{"formula": "intermetallic Sr₂Pt₄In₃", "sg": "Cmce, orthorhombic", "xc": "r2SCAN", "shear elastic modulus [GPa]": 29, "E [GPa]": 79}
{"formula": "intermetallic Ag₃Al₅", "sg": "R3m, rhombohedral", "xc": "r2SCAN", "shear elastic modulus [GPa]": 42, "E [GPa]": 111}
{"formula": "barium magnesium cobalt nitride (BaMgCoN₂)", "sg": "C2/m, monoclinic", "xc": "r2SCAN", "shear elastic modulus [GPa]": 26, "E [GPa]": 68}
{"formula": "NaGd4S5", "sg": "I4/m", "xc": "r2SCAN", "shear elastic modulus [GPa]": 49, "E [GPa]": 122}
{"formula": "intermetallic Sr₂SnBi₂", "sg": "Immm, orthorhombic", "xc": "r2SCAN+rVV10", "shear elastic modulus [GPa]": 22, "E [GPa]": 57}
{"formula": "Sr3InP3", "sg": "Pnma", "xc": "r2SCAN+rVV10", "shear elastic modulus [GPa]": 28, "E [GPa]": 70}
{"formula": "barium cerium copper oxide (Ba₂CeCu₄O₈)", "sg": "Cmmm, orthorhombic", "xc": "r2SCAN+U", "shear elastic modulus [GPa]": 51, "E [GPa]": 135}
{"formula": "intermetallic GdZnGa₃", "sg": "Pm3̄m, cubic", "xc": "r2SCAN+rVV10", "shear elastic modulus [GPa]": 32, "E [GPa]": 84}
{"formula": "bismuth indium oxide (Bi₃InO₆)", "sg": "R3̄, rhombohedral", "xc": "r2SCAN", "shear elastic modulus [GPa]": 32, "E [GPa]": 84}
{"formula": "LaTeI", "sg": "Pmmn", "xc": "r2SCAN", "shear elastic modulus [GPa]": 8, "E [GPa]": 19}
{"formula": "zinc indium oxide (Zn₃In₂O₆)", "sg": "R3m, rhombohedral", "xc": "r2SCAN", "shear elastic modulus [GPa]": 48, "E [GPa]": 131}
{"formula": "A15 V₃Ir", "xc": "r2SCAN", "shear elastic modulus [GPa]": 135, "E [GPa]": 344}
{"formula": "intermetallic ZrWMo", "sg": "Imma, orthorhombic", "xc": "r2SCAN", "shear elastic modulus [GPa]": 76, "E [GPa]": 204}
{"formula": "samarium gold arsenide (SmAuAs₂)", "sg": "Pnma, orthorhombic", "xc": "r2SCAN", "shear elastic modulus [GPa]": 41, "E [GPa]": 104}
{"formula": "barium bismuth oxide (Ba₅Bi₃O)", "sg": "Pnma, orthorhombic", "xc": "r2SCAN+rVV10", "shear elastic modulus [GPa]": 13, "E [GPa]": 34}
{"formula": "intermetallic Mn₂Co₃Al", "sg": "Cmmm, orthorhombic", "xc": "r2SCAN", "shear elastic modulus [GPa]": 124, "E [GPa]": 308}